We ran r2SCAN with HSE06 band edges on Nb on CdSe(0001) (remark: this method failed a lab check: a barrier's change between two contacts on one III–V crystal; this method failed a lab check: a barrier's change between two nitrides or other such compounds on Si or Ge) and found that its electron barrier is -0.376 eV and its hole barrier is 1.79 eV.